KCoZnH6 (P312) was studied in DFT (r2SCAN), where its effective mass of electrons equals 1.30 m_e.